Simulation summary

GeO$_{8}$Ti$_{3}$ (space group P4/mmm, No. 123) | DFT (PBE) | crystal density: 5.054 g cm⁻³ | avg. NN distance r$_{NN}$: 2.090 Å | lattice parameter along the a axis: 3.421 Å | unit-cell parameter c: 9.664 Å | mean Ti-site bond distance (CN = 8): 2.095 Å
BiClInLi (space group P-6m2, No. 187) | DFT (PBE) | crystal density: 4.450 g cm⁻³ | avg. NN distance r$_{NN}$: 2.970 Å | lattice parameter along the a axis: 5.144 Å | unit-cell parameter c: 5.962 Å | mean Bi-site bond distance (CN = 2): 2.970 Å